DFT results

## hydroxylated α-cristobalite SiO₂(101) (single silanols, 4.9 OH/nm²), reaction O-SiH2Me* + NH3 → O-SiHMe(NH2)* + H2 (co-reactant's ligand exchange; following O-H* + SiH3Me → O-SiH2Me* + H2; the grafted Si is bonded to one O of the surface), in-plane supercell area of 1.63 nm²
transition-state theory on HSE06-D3(BJ)//r2SCAN+rVV10 results
remark: r2SCAN+rVV10 missed its lab check on barriers; a higher saddle may lie on the way
log10 of the pseudo-first-order rate constant (s⁻¹) for reaction of a free site with the gas at 1 Torr and 100 °C: -7.5
log10 of the pseudo-first-order rate constant (s⁻¹) for reaction of a free site with the gas at 1 Torr and 200 °C: -5.9
log10 of the pseudo-first-order rate constant (s⁻¹) for reaction of a free site with the gas at 1 Torr and 300 °C: -4.8
log10 of the pseudo-first-order rate constant (s⁻¹) for reaction of a free site with the gas at 1 Torr and 400 °C: -4.0
common logarithm of the rate coefficient in s⁻¹ for reaction from the adsorbed state at T = 100 °C: -6.5
common logarithm of the rate coefficient in s⁻¹ for reaction from the adsorbed state at T = 200 °C: -3.0